First-principles data

r2SCAN+rVV10 run on β-Ga2O3(010) hydroxylated to 5.8 terminal OH and 5.8 bridging OH per nm², etch step *Ga + *OH + HF(g) + H2O(g) → *Ga-F + H2O(g) + H2O(g) (HF turning OH into H2O, with H2O as the proton's relay), 1.37 nm² cell (remark: the saddle covers only a later part of the step) finished: Ga-F distance at the transition state (a bond that the reaction forms) = 1.90 Å, O-H distance at the TS (shorter of the two bonds formed) = 0.99 Å, O-H bond length at the saddle point, longer of two new bonds = 1.25 Å, scissile F–H bond length in the transition structure = 1.78 Å, scissile O–H bond length in the transition structure = 1.20 Å, scissile O–Ga bond length in the transition structure = 1.93 Å